Simulation summary

With r2SCAN+rVV10, we obtain for initially bare TiN(100), after adsorbing 1.4 O per nm² (0.71 nm² cell) (remark: a rebuilt layer, which a real surface needn't reach; from a provisional projection) a ⟨ICOHP⟩ of O–Ti bonds, added O bound to 1 Ti of -10.84 eV and a mean O-Ti bond order (ICOBI) for added O bonded to 1 Ti of 2.04.